Compound	Symmetry	Case	Theory	Remark	Result
Ge	Fd-3m, cubic	O_i at the (111) ESF, charge state 0, relative to its most stable bulk site	r2SCAN (VASP)	not checked against measurements	site energy at 0.0 Å from the fault center with 2 Ge neighbors 0.079 eV; site energy at 2.1 Å from the fault center with 2 Ge neighbors -0.056 eV; site energy at 3.3 Å from the fault center with 2 Ge neighbors -0.078 eV
gallium arsenide GaAs	F-43m, cubic	As-site N at the (111) ESF, net charge 0, measured from its energy on the bulk site	HSE06 on r2SCAN geometries (VASP)	not checked against measurements	segregation energy in a cubic-stacked layer 1.2 Å from the fault centre towards the cation face 0.015 eV; relative defect energy ΔE at a hexagonal (h) site 2.0 Å from the fault mid-plane towards the anion-polar face 0.002 eV; relative defect energy ΔE at a cubic (k) site 5.3 Å from the fault mid-plane towards the anion-polar face 0.009 eV
SiC	P63mc	P on C's site at the stacking fault (4,1) on (0001), 4H polytype, Zhdanov numbers counted towards the Si face, charge +1, relative to its cubic site in the bulk on the polar fault's lower-energy side	PBEsol on rescaled r2SCAN geometries (VASP)	not checked against measurements; uncertain by about 0.005 eV from the potential step across the fault	relative defect energy ΔE at a cubic (k) site 0.3 Å from the fault mid-plane towards the anion-polar face 0.102 eV; segregation energy in a cubic-stacked layer 2.2 Å from the fault centre towards the cation face 0.155 eV; relative defect energy ΔE at a cubic (k) site 2.8 Å from the fault mid-plane towards the anion-polar face 0.008 eV
Al	Fm-3m	Li on Al's site at the intrinsic stacking fault on (111), relative to its site in the bulk	RPBE on rescaled r2SCAN geometries (VASP)	not checked against measurements	E_seg (hexagonal stacking, 1.2 Å from the fault midplane) 0.002 eV; site energy ΔE in a cubic (ABC) stacking environment, 3.5 Å from the central plane of the planar defect -0.005 eV